Simulation summary

LaPTe (Pnma), (010) surface plane, 4.0 Å thick film by optPBE-vdW -> electron affinity 4.7 eV
SrCa3Ru2Ga2 (Cm) by DFT-HSE06 -> density of states within about 0.4 eV of the Fermi level 0.551 states/eV per atom, energy of mixing from Sr2RuGa and Ca2RuGa in the R3m structure 1.617 meV/atom
HgZn2S3 (Cmc2_1), (110) surface plane, 7.6 Å thick film by HSE12 -> ionization energy 6.9 eV
RbLiSnBr6 (P312) by WC (remark: doubtful: it includes the strain energy of another functional's geometry) -> formation energy -1.2 eV/atom